crystal; space group; method; calculated excess of the least direct gap over the band gap in TASK [eV]
BeSi₂CN₂; I4̄m2; TASK; 0.50
Be2(NH3)B2N2F4; P3; TASK; 0.88
HgZnGeS₄; I4̄; TASK; 0.05
Sc₄C₃; I4̄3d; TASK; 0.00
Ca₃HfSn₂N₆; P3̄m1; TASK; 0.49
In3AsSe3; Cm; TASK; 0.03
lanthanum silver oxysulfide (LaAgOS); P4/nmm; TASK; 0.00
MgS₂; Pa3̄; TASK; 0.00